DFT results

With DFT-r2SCAN, we obtain for Sc2ZrCo4Ge4 in Immm an electrons per atom (filled shells, Sc 3d) of 2.0, a band centre from the Fermi level (filled shells, Sc 3d) of -2.18 eV, an electrons per atom (filled shells, Zr 4d) of 3.1, a band centre from the Fermi level (filled shells, Zr 4d) of -2.37 eV, an electrons per atom (filled shells, Co 3d) of 7.9 and a band centre from the Fermi level (filled shells, Co 3d) of -2.16 eV. With r2SCAN+U, we obtain for NiCs₂AtO₆ in C2/m, no. 12 an electrons per atom (filled shells, Cs 5p) of 6.0, a band centre from the valence band top (filled shells, Cs 5p) of -6.26 eV, an electrons per atom (filled shells, Ni 3d) of 8.1, a band centre from the valence band top (filled shells, Ni 3d) of -3.21 eV, an electrons per atom (filled shells, At 6p) of 1.6 and a band centre from the valence band top (filled shells, At 6p) of -5.26 eV. With DFT-r2SCAN, we obtain for Au₂YLa in P4/mmm, no. 123 an electrons per atom (filled shells, Au 5d) of 9.6 and a band centre from the Fermi level (filled shells, Au 5d) of -4.94 eV. With r2SCAN+rVV10, we obtain for ordered Sr₂.₅Ca₀.₅Sb₂ in C2/m, no. 12 an electrons per atom (filled shells, Sb 5s) of 1.8, a band centre from the valence band top (filled shells, Sb 5s) of -8.96 eV, an electrons per atom (filled shells, Sb 5p) of 4.9 and a band centre from the valence band top (filled shells, Sb 5p) of -2.11 eV. With r2SCAN+rVV10, we obtain for KSeBr₃ in P2₁/m, no. 11 an electrons per atom (filled shells, K 3p) of 6.0, a band centre from the valence band top (filled shells, K 3p) of -12.54 eV, an electrons per atom (filled shells, Se 4p) of 3.8, a band centre from the valence band top (filled shells, Se 4p) of -2.90 eV, an electrons per atom (filled shells, Br 4p) of 5.3 and a band centre from the valence band top (filled shells, Br 4p) of -2.01 eV. With r2SCAN+rVV10, we obtain for HgRbSbSe₃ in P2₁/c, no. 14 an electrons per atom (filled shells, Sb 5p) of 2.6, an electrons per atom (filled shells, Se 4p) of 4.8 and a band centre from the valence band top (filled shells, Se 4p) of -2.00 eV. With r2SCAN+rVV10, we obtain for C₁₆H₁₄N₂O₄Zn in P1̄, no. 2 an electrons per atom (filled shells, N 2p) of 3.7, a band centre from the valence band top (filled shells, N 2p) of -4.51 eV, an electrons per atom (filled shells, H 1s) of 0.7, a band centre from the valence band top (filled shells, H 1s) of -5.62 eV, an electrons per atom (filled shells, Zn 3d) of 10 and a band centre from the valence band top (filled shells, Zn 3d) of -4.11 eV. Calculations on K3Ag2PuBr9 in C2/m with r2SCAN+U yield an electrons per atom (filled shells, K 3p) of 6.0, a band centre from the Fermi level (filled shells, K 3p) of -13.26 eV, an electrons per atom (filled shells, Ag 4d) of 9.8, a band centre from the Fermi level (filled shells, Ag 4d) of -2.79 eV, an electrons per atom (filled shells, Pu 6d) of 2.1 and an electrons per atom (filled shells, Pu 5f) of 5.0. With r2SCAN+rVV10, we obtain for NpAcN₂I in P2₁/m, no. 11 an electrons per atom (filled shells, Np 5f) of 3.9, a band centre from the valence band top (filled shells, Np 5f) of -1.08 eV, an electrons per atom (filled shells, N 2p) of 3.7, a band centre from the valence band top (filled shells, N 2p) of -2.90 eV, an electrons per atom (filled shells, I 5p) of 5.2 and a band centre from the valence band top (filled shells, I 5p) of -4.39 eV. Calculations on TlGeVI₆ in P312, no. 149 with r2SCAN+U+rVV10 yield an electrons per atom (filled shells, V 3d) of 3.7, a band centre from the valence band top (filled shells, V 3d) of -1.09 eV, an electrons per atom (filled shells, I 5p) of 5.2 and a band centre from the valence band top (filled shells, I 5p) of -2.02 eV. Calculations on NaSiP in Cmcm, no. 63 with DFT-r2SCAN yield an electrons per atom (filled shells, Si 3p) of 2.6, an electrons per atom (filled shells, P 3p) of 4.1 and a band centre from the Fermi level (filled shells, P 3p) of -3.12 eV. With DFT-r2SCAN, we obtain for cubic perovskite MgKF₃ an electrons per atom (filled shells, K 3p) of 6.0, a band centre from the valence band top (filled shells, K 3p) of -9.25 eV, an electrons per atom (filled shells, F 2p) of 5.8 and a band centre from the valence band top (filled shells, F 2p) of -1.20 eV. With DFT-r2SCAN, we obtain for Ca₅SrS₆ in C2/m, no. 12 an electrons per atom (filled shells, S 3p) of 5.5 and a band centre from the valence band top (filled shells, S 3p) of -1.35 eV. With r2SCAN+rVV10, we obtain for C₁₀H₂₄BrN₂NaO₅ in C2, no. 5 an electrons per atom (filled shells, H 1s) of 0.6, a band centre from the valence band top (filled shells, H 1s) of -5.27 eV, an electrons per atom (filled shells, Br 4p) of 5.7 and a band centre from the valence band top (filled shells, Br 4p) of -0.10 eV. With DFT-r2SCAN, we obtain for Al₂SrH₈ in C2/m, no. 12 an electrons per atom (filled shells, Al 3p) of 1.8, a band centre from the valence band top (filled shells, Al 3p) of -1.61 eV, an electrons per atom (filled shells, H 1s) of 1.3 and a band centre from the valence band top (filled shells, H 1s) of -1.89 eV. With DFT-r2SCAN, we obtain for Sn₃Ti₂Sc₄C₃ in C2/c, no. 15 an electrons per atom (filled shells, Sc 3d) of 1.8, an electrons per atom (filled shells, Ti 3d) of 2.8, a band centre from the Fermi level (filled shells, Ti 3d) of -2.26 eV, an electrons per atom (filled shells, Sn 5s) of 1.5, a band centre from the Fermi level (filled shells, Sn 5s) of -7.26 eV and an electrons per atom (filled shells, Sn 5p) of 2.9. Calculations on Ba3AgUS6 in R-3c with r2SCAN+rVV10 yield an electrons per atom (filled shells, Ag 4d) of 9.9, a band centre from the valence band top (filled shells, Ag 4d) of -2.83 eV, an electrons per atom (filled shells, Ba 5p) of 6.0, a band centre from the valence band top (filled shells, Ba 5p) of -12.34 eV, an electrons per atom (filled shells, U 6d) of 2.8 and an electrons per atom (filled shells, U 5f) of 2.9. With DFT-r2SCAN, we obtain for Al₅MgLa₆ in Cmmm, no. 65 an electrons per atom (filled shells, La 5d) of 2.3, a band centre from the Fermi level (filled shells, La 5d) of -1.66 eV, an electrons per atom (filled shells, La 4f) of 0.1, a band centre from the Fermi level (filled shells, La 4f) of -0.86 eV, an electrons per atom (filled shells, Al 3p) of 2.0 and a band centre from the Fermi level (filled shells, Al 3p) of -1.36 eV. With DFT-r2SCAN, we obtain for AlZn₃K₂F₁₂ in R3̄m, no. 166 an electrons per atom (filled shells, K 3p) of 6.0, a band centre from the Fermi level (filled shells, K 3p) of -10.93 eV, an electrons per atom (filled shells, Zn 3d) of 9.8, a band centre from the Fermi level (filled shells, Zn 3d) of -3.59 eV, an electrons per atom (filled shells, Al 3p) of 0.5 and a band centre from the Fermi level (filled shells, Al 3p) of -3.76 eV. Calculations on MgPbAg₂Cl₆ in R3, no. 146 with r2SCAN+rVV10 yield an electrons per atom (filled shells, Ag 4d) of 9.9, a band centre from the valence band top (filled shells, Ag 4d) of -1.76 eV, an electrons per atom (filled shells, Pb 6s) of 2.0, a band centre from the valence band top (filled shells, Pb 6s) of -6.63 eV, an electrons per atom (filled shells, Pb 6p) of 1.2 and an electrons per atom (filled shells, Cl 3p) of 5.6. With DFT-r2SCAN, we obtain for PdIrY₂ in Fm3̄m, no. 225 an electrons per atom (filled shells, Y 4d) of 2.0, a band centre from the Fermi level (filled shells, Y 4d) of -2.77 eV, an electrons per atom (filled shells, Ir 5d) of 8.1, a band centre from the Fermi level (filled shells, Ir 5d) of -2.58 eV, an electrons per atom (filled shells, Pd 4d) of 9.3 and a band centre from the Fermi level (filled shells, Pd 4d) of -3.45 eV. With DFT-r2SCAN, we obtain for Pt₃La₂P in Fmmm, no. 69 an electrons per atom (filled shells, La 5d) of 2.0, a band centre from the Fermi level (filled shells, La 5d) of -3.14 eV, an electrons per atom (filled shells, La 4f) of 0.2, a band centre from the Fermi level (filled shells, La 4f) of -2.37 eV, an electrons per atom (filled shells, Pt 5d) of 8.9 and a band centre from the Fermi level (filled shells, Pt 5d) of -3.56 eV. With DFT-r2SCAN, we obtain for Sc2FeCu in Fm-3m an electrons per atom (filled shells, Sc 3d) of 2.0, a band centre from the Fermi level (filled shells, Sc 3d) of -1.73 eV, an electrons per atom (filled shells, Fe 3d) of 7.0, a band centre from the Fermi level (filled shells, Fe 3d) of -1.35 eV, an electrons per atom (filled shells, Cu 3d) of 9.7 and a band centre from the Fermi level (filled shells, Cu 3d) of -3.52 eV. Calculations on As₅Te₇At in Cm, no. 8 with r2SCAN+rVV10 yield an electrons per atom (filled shells, As 4s) of 1.9, a band centre from the valence band top (filled shells, As 4s) of -10.69 eV, an electrons per atom (filled shells, As 4p) of 3.0, a band centre from the valence band top (filled shells, As 4p) of -3.95 eV, an electrons per atom (filled shells, Te 5s) of 1.9 and a band centre from the valence band top (filled shells, Te 5s) of -11.02 eV. With DFT-r2SCAN, we obtain for CaAg10Zn2 in Fmmm an electrons per atom (filled shells, Ag 4d) of 9.9, a band centre from the Fermi level (filled shells, Ag 4d) of -4.91 eV, an electrons per atom (filled shells, Zn 3d) of 10 and a band centre from the Fermi level (filled shells, Zn 3d) of -7.69 eV. With DFT-r2SCAN, we obtain for MnCuTeS in R3m, no. 160 an electrons per atom (filled shells, Te 5p) of 4.6, a band centre from the Fermi level (filled shells, Te 5p) of -2.74 eV, an electrons per atom (filled shells, S 3p) of 5.1 and a band centre from the Fermi level (filled shells, S 3p) of -3.61 eV. Calculations on Cs2Rb2V2O7 in C2/m with DFT-r2SCAN yield an electrons per atom (filled shells, Cs 5p) of 5.9, a band centre from the valence band top (filled shells, Cs 5p) of -6.29 eV, an electrons per atom (filled shells, Rb 4p) of 6.0, a band centre from the valence band top (filled shells, Rb 4p) of -9.00 eV, an electrons per atom (filled shells, V 3d) of 3.0 and a band centre from the valence band top (filled shells, V 3d) of -2.48 eV. Calculations on Pd₆Sb₂Se in P6̄2m, no. 189 with DFT-r2SCAN yield an electrons per atom (filled shells, Pd 4d) of 9.3, a band centre from the Fermi level (filled shells, Pd 4d) of -3.10 eV, an electrons per atom (filled shells, Sb 5s) of 1.6, a band centre from the Fermi level (filled shells, Sb 5s) of -10.30 eV, an electrons per atom (filled shells, Sb 5p) of 3.2 and a band centre from the Fermi level (filled shells, Sb 5p) of -4.63 eV. Calculations on Mg2Ag5Al in Pbam with DFT-r2SCAN yield an electrons per atom (filled shells, Ag 4d) of 9.8, a band centre from the Fermi level (filled shells, Ag 4d) of -5.41 eV, an electrons per atom (filled shells, Al 3p) of 3.0 and a band centre from the Fermi level (filled shells, Al 3p) of -3.34 eV. Calculations on MnHCO₃ in P2₁/c, no. 14 with r2SCAN+U+rVV10 yield an electrons per atom (filled shells, Mn 3d) of 5.2, a band centre from the valence band top (filled shells, Mn 3d) of -2.42 eV, an electrons per atom (filled shells, H 1s) of 0.3, a band centre from the valence band top (filled shells, H 1s) of -6.98 eV, an electrons per atom (filled shells, C 2p) of 1.5 and a band centre from the valence band top (filled shells, C 2p) of -7.03 eV. Calculations on Y2Zn3Sn3 in Pmmm with DFT-r2SCAN yield an electrons per atom (filled shells, Y 4d) of 2.7, a band centre from the Fermi level (filled shells, Y 4d) of -2.47 eV, an electrons per atom (filled shells, Zn 3d) of 10, a band centre from the Fermi level (filled shells, Zn 3d) of -7.50 eV, an electrons per atom (filled shells, Sn 5s) of 1.5 and a band centre from the Fermi level (filled shells, Sn 5s) of -7.65 eV. With DFT-r2SCAN, we obtain for LaRhF6 in R-3 an electrons per atom (filled shells, F 2p) of 5.5 and a band centre from the valence band top (filled shells, F 2p) of -4.15 eV.